DFT results

[r2SCAN meta-GGA] V₂Fe₂Co₂GeSi [P-4m2]: abs. cross section per particle volume (small sphere in water, 400–700 nm) = 6.8 μm²/μm³, abs. cross section per particle volume (small sphere in water, 700–1350 nm) = 1.9 μm²/μm³
[r2SCAN meta-GGA] BaPt₂P₂ [I4/mmm]: abs. cross section per particle volume (small sphere in water, 400–700 nm) = 23 μm²/μm³, abs. cross section per particle volume (small sphere in water, 700–1350 nm) = 8.9 μm²/μm³